Calculated properties

Formula	Functional	Shortest Mo-C bond length to the leaving ligand in the reactant [angstrom]	Longest molybdenum-carbon distance to the departing ligand in the reactant [angstrom]	Total WMBO to the leaving ligand	net Bader charge on the leaving group in the reactant [e]	ΔE_elec for dissociation into unrelaxed fragments [kJ/mol]
gas-phase reaction MoCpH(CO)3 → MoH(CO)3 + Cp	PBE0-D3(BJ)	2.329	2.377	1.15	-0.33	571